VMnAl2 (space group P4/mmm), +1.5% biaxial strain in the (001) plane / HSE06 / computed E_g 0.00 eV
rhombohedral ZrPbAl2O6 (space group R3, #146) / GW (G0W0@r²SCAN) / computed E_g 5.06 eV
monoclinic Co2Lu2Y2Mg3 (space group P2/m, #10) / HISS / computed E_g 0.00 eV
A15 PtMo3 / HSE06 / computed E_g 0.00 eV; vs measured: band gap 0 eV (A15, a metal, no gap)
triclinic C22H19NOSe (space group P1, #1), at a pressure of 1 GPa / HISS / computed E_g 3.41 eV
LiCd2GaSe3S (space group Cc) / PBEsol / computed E_g 0.44 eV
tetragonal AlInIr2Ti2Mg2 (space group P-4m2, #115), +1% (001) biaxial strain / evGW0@r²SCAN / computed E_g 1.28 eV
monoclinic Y3La3P2As4 (space group C2, #5), -1.5% axial strain in the [010] direction / v2-sregTM / computed E_g 0.00 eV
orthorhombic Ni7Co2Mn3 (space group Pmmm, #47), -2.25% axial strain in the [100] direction / PBEsol / computed E_g 0.00 eV
trigonal Zn2BePbS4 (space group P3m1, #156), at the lattice parameters of PbBeZn2Se4 / HSE06 / computed E_g 1.01 eV
tetragonal Pt8Ti (space group I4/mmm, #139), -2% axial strain in the [110] direction / r2SCAN / computed E_g 0.00 eV
HfScIr2 (space group P42/mmc), +3.6% uniaxial strain along [100] / HSE06 / computed E_g 0.00 eV